Computed values

At the r²SCAN+D4 level, MgZn4SSe4 (No. 119) (+2% uniaxial deformation along [001]) shows a volume per atom of 22.6 A^3/atom. According to r²SCAN, LaTi2Pd2 (No. 69) has a volume per atom of 20.8 A^3/atom. At the GGA-PBEsol level, GaAl4N5 (No. 44) (+0.5% uniaxial deformation along [100]) shows a volume per atom of 10.7 A^3/atom. At the PET-OMAD-S (machine-learned potential) level, Ba3BiO (No. 221) shows a volume per atom of 31.3 A^3/atom.